Simulation summary

formula & space group & theory & energy relative to the composition-weighted average of ZrTiTe₄ and HfTiTe₄ in their P2/m forms [meV atom⁻¹] \\
\hline
HfZrTi₂Te₈ & C2/m & rev-vdW-DF2 & 0.090 \\